Computed values

1. orthorhombic PbZn₃S₂Se₂ in Cmm2, no. 35: PBEsol isotropic aggregate VS 1.581 km s⁻¹, Debye temperature from elastic constants 186.1 K